{"compound": "1T-SiTe2", "space_group": "P-3m1, No. 164", "method": "r2SCAN, from the Fermi surface", "mean intraband plasma frequency at the r2SCAN level [eV]": 3.60}
{"compound": "SrCu4As2", "space_group": "R-3m, No. 166", "method": "r2SCAN, from the Fermi surface", "mean intraband plasma frequency at the r2SCAN level [eV]": 2.78}